Computed values

r²SCAN run on BaMgAsH [P3m1] finished: lattice parameter along the a axis = 4.506 angstrom, c lattice constant = 5.119 angstrom
BEEF-vdW run on tetragonal SnAg4Se5 [I4/m], (001)-oriented surface, thickness t = 8.2 Å (remark: doubtful: it includes the strain energy of another functional's geometry) finished: γ_surf = 0.34 J m-2